## bare InP(110), S atom (in F3S, which has no bond to the surface; bonded to 3 F) of reacted SF6 (split into F3S (with no bond to the surface), 2 × F (on In) and F (on P)), coverage 0.68 per nm²
r²SCAN+rVV10 results
remark: other products may be lower
shortest S–F bond: 1.53 Å
maximum S–F bond length: 1.58 Å
height along the surface normal, measured from the adsorbate-free slab's topmost heavy atom: 2.5 Å